{"formula": "W₅Nb₃", "sg": "Pm", "xc": "MACE-MPA-0 (machine-learned potential)", "formation energy per atom [eV/atom]": 0.13}
{"formula": "Y2AgO2", "sg": "I4/mmm", "xc": "r2SCAN meta-GGA", "formation energy per atom [eV/atom]": -2.66}